Calculated properties

r²SCAN+rVV10 run on amorphous Si3N4 with 4.3 NH2 and 4.3 NH per nm², etch step (*N)2(*NH)Si(NH2) + HF(g) + H2O(g) → (*N)(*NH)SiF(NH2) + *NH + H2O(g) (HF breaking the Si-N back bond (to *N), with H2O as the proton's relay), at the Si that starts bonded to N at 1.71, N at 1.71, N at 1.81 and N at 1.85 Å, whose 1.81 Å bond breaks, 1.16 nm² cell (remark: one patch of a glass that a learned potential made; one site of one small amorphous model; the surface is metastable, as it has a lower form) finished: zero-point correction to the activation barrier (from the adsorbed state) = -0.10 eV, zero-point correction to the transition-state energy (relative to the separated reactants) = 0.08 eV, zero-point correction to the co-adsorption energy of both molecules before reaction = 0.19 eV
r²SCAN+rVV10 run on Ge(111), with one H on each top Ge atom, etch step (*Ge)GeH2F + HCl(g) → *GeH + GeH2ClF(g) (HCl breaking the last Ge-Ge back bond), 1.25 nm² cell finished: zero-point correction to the activation barrier (from the adsorbed state) = -0.07 eV, zero-point correction to the transition-state energy (relative to the separated reactants) = -0.02 eV, zero-point correction to the adsorption energy before reaction = 0.04 eV, zero-point correction to the reaction energy (from the separated reactants to the separated products) = 0.04 eV
r²SCAN+rVV10 run on a-SiO2 slab with a surface OH concentration of 4.1 per nm², reaction (O)2Zr(C5H5)(NMe2)* + H2O → (O)2Zr(C5H5)(OH)* + HNMe2 (co-reactant's ligand exchange; following O-H* + ZrCp(NMe2)3 → O-Zr(C5H5)(NMe2)2* + HNMe2 and then O-H* + O-Zr(C5H5)(NMe2)2* → (O)2Zr(C5H5)(NMe2)* + HNMe2; the grafted Zr is bonded to two O of the surface), in-plane supercell area of 1.45 nm² (remark: one patch of a glass that a learned potential made; the reference surface relaxed to a lower form) finished: zero-point correction to the activation barrier (from the adsorbed state) = -0.05 eV, zero-point correction to the transition-state energy (relative to the separated reactants) = 0.02 eV, zero-point correction to the adsorption energy before reaction = 0.06 eV, zero-point correction to the reaction energy (from the separated reactants to the separated products) = 0.06 eV
r²SCAN+rVV10 run on hydroxylated α-Al2O3(0001), with 15.3 bridging OH per nm², reaction O-H* + Al(OMe)3 → O-Al(OMe)2* + MeOH (first ligand exchange), in-plane supercell area of 1.37 nm² finished: zero-point correction to the activation barrier (from the adsorbed state) = -0.12 eV, zero-point correction to the transition-state energy (relative to the separated reactants) = -0.09 eV, zero-point correction to the adsorption energy before reaction = 0.03 eV, zero-point correction to the reaction energy (from the separated reactants to the separated products) = -0.02 eV